Calculated properties

Compound & Symmetry & Functional & Colour CIELAB (L*) & Colour CIELAB (a*) & Colour CIELAB (b*) & Colour CIELAB (C*) \\
\hline
BaGaAl & Cm, no. 8 & r2SCAN meta-GGA & 74 & 1 & -6 & 6 \\